Simulation summary

r²SCAN predicts that Bi7 O18 Ta3 in P1, #1 has a mh* (2° from a) of 2.6 mₑ and an effective mass of holes at 32° to the ac-plane normal of 32 mₑ.
r²SCAN gives Co1 Pt1 Sc1 Zr1 in F-43m, #216 a mean Sc Bader volume of 10.3 Å³, a mean Zr Bader volume of 13.9 Å³, a mean Co Bader volume of 18.1 Å³ and a mean Pt Bader volume of 27.1 Å³.